## BaRuIrO6 [P312], 99Ru Mössbauer spectrum
r2SCAN results
isomer shift at Ru nuclei with respect to a metallic Ru absorber: 0.05 mm/s
quadrupole coupling eQV_zz at the Ru site: 0.32 mm/s
V_zz at the Ru nucleus: 4.19 ×10²¹ V/m²
Ru-site field-gradient asymmetry parameter: 0.00

## GaIr6Fe5 [No. 65]
r2SCAN results
ρλ figure of merit along the worst transport axis: 74.2 ×10⁻¹⁶ Ω m²